Simulation summary

formula	case	method	remark	adsorption energy relative to that on the clean surface (positive = destabilized) [eV]
MoO₂Cl₂* on Zn-precovered Mo(110), 14.3 Zn nm⁻²	slab area 1.12 × 10⁻¹⁴ cm² per cell	RPBE//rev-vdW-DF2	the same calculation in rev-vdW-DF2 missed its lab check on clean surfaces; it may split as it lands	2.91